DFT results

We ran DFT (LDA) on a (110) slab of W4Ag intermetallic (space group I4/mmm, #139) (film thickness 6.8 Å) (remark: doubtful: it includes the strain energy of another functional's geometry) and found that its surface energy is 3.1 J m-2.